compound & space group & case & theory & remark & result \\
\hline
V$_{2}$Pt$_{2}$S$_{6}$TeSe & Cm, monoclinic & - & HSE06+D3(BJ) & - & ΔE$_{f}$ -0.7 eV/atom \\
KMgZnBO3Br2 & R3 & - & hybrid DFT (HSE06) & without LO-TO splitting & ω$_{max}$(Γ) 1283 cm⁻¹ \\
Sc$_{4}$SnN$_{2}$Se & P-6m2, hexagonal & on the lattice of Sc4SnC2Se & DFT (LDA) & - & density of states within about 0.2 eV of the Fermi energy 0.379 states/eV per atom \\
Na$_{2}$MgSnSe$_{4}$ & I-4, tetragonal & - & PET-OMAD-S (machine-learned potential) & doubtful: it relaxed to a cell whose proportions differ from the given one's by over 8% & lowest zone-centre optic mode frequency (negative when imaginary) 58.19 cm⁻¹ \\
MgCN$_{2}$ (magnesium cyanamide) & R-3m, rhombohedral & +0.5% biaxial strain in the (11-20) plane & HSE12s & - & theoretical direct gap E$_{g}$,dir 5.944 eV \\
AlNbO4 & F-43m & at 2 GPa & DFT (r2SCAN) & - & volume per atom 23 Å³/atom \\
ScZnIn & F-43m & - & DFT-PBEsol & doubtful & resistivity ρ at 300 K 31 μΩ cm \\
ScAl$_{4}$As$_{5}$ & I-4, tetragonal & - & MACE-MPA-0 (machine-learned potential) & - & volume per atom 24 Å³/atom \\